{"formula": "AlCu₂Ta", "sg": "P6₃/mmc, hexagonal", "xc": "DFT-LDA", "electronic density of states near the Fermi level (within about 0.2 eV) [states/eV per atom]": 0.278}
{"formula": "GeNbW", "sg": "P4/nmm, tetragonal", "xc": "GGA-PBEsol", "electronic density of states near the Fermi level (within about 0.2 eV) [states/eV per atom]": 0.680}
{"formula": "GeIn₆Sr₂", "sg": "P3̄m1, trigonal", "xc": "r²SCAN", "bulk modulus K [GPa]": 42}
{"formula": "Co₅Ti₃", "sg": "Cmmm, orthorhombic", "case": "+1% uniaxial strain along [001]", "xc": "BEEF-vdW", "magnetic moment [μB per atom]": 0.11}